Simulation summary

We ran PBEsol on the Mn-Pd-Pt compound Mn₄PdPt (Amm2) (remark: doubtful) and found that its net spin moment is 0.07 μ_B/atom.
When MgV₂P₂O₁₀ (C2/m) (under uniaxial strain of +2% in the [010] direction, other dimensions fixed) is calculated with r2SCAN, the net spin moment is 0.13 μ_B/atom.